Computed values

Q: What does PBEsol give for rhombohedral ordered In0.4Ga0.2Al0.4P (R3m) (+0.5% equibiaxial strain in (10-10))?
A: The direction-averaged hole mass m_h (harmonic mean) is 0.240 m_0, the E_strained − E_unstrained is 0.513 meV atom⁻¹ and the ⟨σ_∥⟩ (tension positive) is 0.737 GPa.